DFT results

Compound; Space group; System; expt.; Functional; Remark; Result
zincblende indium(III) phosphide; No. 216; -2.25% [110] uniaxial strain; unstrained InP (zincblende, F-43m): band gap 1.42 eV (direct); HSE06@PBE; -; calculated energy gap 1.3 eV
2H-gallium(III) arsenide; -; +2.4% [0001] uniaxial strain; -; GGA-PBEsol; -; "strain energy per atom 5.485 meV/atom; tension-positive uniaxial stress 3.318 GPa"
Sn5Ge3O8; No. 44; under biaxial strain of +1.5% in the (001) plane; -; r²SCAN+rVV10; -; cell volume per atom 16 Å³/atom
SiWO5; Pm; +1% biaxial strain in the (001) plane; -; GLLB-SC; doubtful; electron band mass 1.62 m_0
KEuPd5Cu5; No. 35; -; -; GGA-PBE; doubtful; "DOS near EF (about ±0.4 eV) 0.507 states/eV per atom; spin polarization P close to the Fermi level 32.09 %"
In3AlN4; No. 6; using the Ga3AlN4 cell parameters; -; GGA-PBE; -; calculated minimum direct band gap 0.980 eV
NaTl-type lithium aluminide; -; -; a = 6.38 Å (δ (B32)), density 1.725 g/cm³ (δ, cubic); GGA-PBE; -; "cell length a 6.355 Å; volumetric mass density 1.756 g/cc; average nearest-neighbor distance 2.752 Å; distance from lithium to the closest atom in its first coordination shell 2.752 Å; maximum distance from Li to its first-shell neighbors 2.752 Å"
YCr5Fe7; No. 44; under biaxial strain of -1% in the (001) plane; -; GGA-PBEsol; -; net magnetization 0.5 μB/atom
AlSb; -; sheet, -1.5% uniaxial strain in its plane, at right angles to a shortest lattice vector; -; LDA (VWN); -; DOS near EF (about ±0.2 eV) 0.481 states/eV per atom
TaNbMoP3; No. 174; -; -; GGA-PBEsol; -; "volumetric mass density 8.508 g/cc; average nearest-neighbor distance 2.481 Å; cell length a 5.655 Å; length of lattice vector c 3.262 Å; ⟨d⟩ from the Nb site to its 6 NNs 2.503 Å"
B1 zirconium monocarbide; -; -; -; GGA-PBEsol; -; "Fermi-level density of states 0.151 states/eV per atom; average Fermi velocity 5.473 10⁵ m/s"
NiAgAl2; No. 160; -; -; LDA; -; cell volume per atom 14 Å³/atom
HfWO5; No. 31; -; -; GGA-PBEsol; -; "cell length a 3.835 Å; cell length b 3.903 Å; length of lattice vector c 13.21 Å; volumetric mass density 7.430 g/cc; average nearest-neighbor distance 1.893 Å"
Rb4NiV2O6; No. 12; -; -; r²SCAN; -; largest local spin magnetic moment μ_spin 1.660 μ_B
La2CrO6; No. 121; -; -; GGA-PBE; -; E_form -2.8 eV atom⁻¹
Sc3BSn; No. 221; -2% [111] uniaxial strain; unstrained Sc3BSn (antiperovskite, Pm-3m): a = 4.571 Å; GGA-PBEsol; -; "cell length a 4.583 Å; volumetric mass density 4.562 g/cc; average nearest-neighbor distance 2.476 Å; distance from boron to the closest atom in its first coordination shell 2.292 Å; maximum distance from B to its first-shell neighbors 2.292 Å; average transverse strain 0.444 %"
In6AsSb5; No. 8; -; -; PBE+D3; -; cell volume per atom 35 Å³/atom
MgCdAl4O8; No. 216; -; -; SevenNet-l3i5 (machine-learned potential); -; "longitudinal wave speed cL in a polycrystal 8.146 km/s; transverse sound velocity vt of the polycrystalline aggregate 4.191 km/s; Debye temperature from elastic constants 641.1 K"
ZrSiC2; P63mc; -; -; GLLB-SC; -; direction-averaged hole mass mh (harmonic mean) 0.799 m_0
niobium monophosphide; No. 187; -; -; WC+SOC; -; "DOS near EF (about ±0.2 eV) 0.312 states/eV per atom; average Fermi velocity 2.970 10⁵ m/s"
CrFeCo2P2; No. 189; -; -; PET-OMat-S (machine-learned potential); without LO-TO splitting; maximum zone-center phonon frequency (no LO-TO splitting) 439 cm⁻¹
PbHgS2; R3m; -; -; GW (G0W0@PBE); -; calculated minimum direct band gap 1.215 eV
Si2GeO6; C222; +3% biaxial strain in the (001) plane, other dimensions held; -; SevenNet-0+D3(BJ) (machine-learned potential); -; "strain energy per atom 19.67 meV/atom; mean biaxial stress (tension positive) 6.902 GPa"
La2I3Br3; P-6; -; -; GGA-PBEsol; -; bulk elastic modulus 28 GPa